Computed values

GaZr₂C (R3m); PBEsol; resistivity times mean free path, ρλ (mean over directions) 18.10 10⁻¹⁶ Ω m²; resistivity times mean free path, ρλ (in the basal plane) 13.49 10⁻¹⁶ Ω m²; resistivity times mean free path, ρλ (along c) 57.25 10⁻¹⁶ Ω m²; Poisson's ratio (Hill average) 0.232; longitudinal speed of sound in a polycrystal 6.164 km/s; transverse speed of sound in a polycrystal 3.640 km/s
B2 YIr (Pm-3m); PBEsol; resistivity times mean free path, ρλ (mean over directions) 21.10 10⁻¹⁶ Ω m²
ZnNiLa₂ (R3m); PBEsol; resistivity times mean free path, ρλ (mean over directions) 21.65 10⁻¹⁶ Ω m²; resistivity times mean free path, ρλ (in the basal plane) 19.60 10⁻¹⁶ Ω m²; resistivity times mean free path, ρλ (along c) 27.41 10⁻¹⁶ Ω m²; Poisson's ratio (Hill average) 0.317; longitudinal speed of sound in a polycrystal 2.561 km/s; transverse speed of sound in a polycrystal 1.326 km/s
Sc₂SeS (R3̄m); PBEsol; resistivity times mean free path, ρλ (mean over directions) 16.03 10⁻¹⁶ Ω m²; resistivity times mean free path, ρλ (in the basal plane) 13.06 10⁻¹⁶ Ω m²; resistivity times mean free path, ρλ (along c) 29.37 10⁻¹⁶ Ω m²; Poisson's ratio (Hill average) 0.281; longitudinal speed of sound in a polycrystal 6.031 km/s; transverse speed of sound in a polycrystal 3.328 km/s